Simulation summary

Within PBE+rVV10L, ordered Sn0.5Si0.125Ge0.375 (P3m1, #156) is found to have a DOS near EF (about ±0.2 eV) of 0.119 states/eV per atom.

L10 NiCu was studied in DFT (PBEsol) (remark: doubtful), where its DOS near EF (about ±0.2 eV) equals 1.142 states/eV per atom.